Simulation summary

DFT-HSE06 gives Cd3SnSe4 (space group Pm-3m) (remark: doubtful: it includes the strain energy of another functional's geometry) an energy of mixing ΔE_mix (reference states: CdSe and SnSe, both in space group Fm-3m) of 7.462 meV atom⁻¹.